Simulation summary

According to DFT-PBEsol, Cs3KCl2I2 (I4/mmm) (remark: doubtful: the cell and its end members may not have kept one structure) has a ΔH_mix relative to K2ClI (P4/mmm) and Cs2ClI (P4/mmm) of 17.60 meV/atom.
At the RPBE+D3(BJ) level, CsK3Cl2I2 (I4/mmm) (remark: doubtful: it includes the strain energy of another functional's geometry) shows a ΔH_mix relative to K2ClI (P4/mmm) and Cs2ClI (P4/mmm) of 10.80 meV/atom.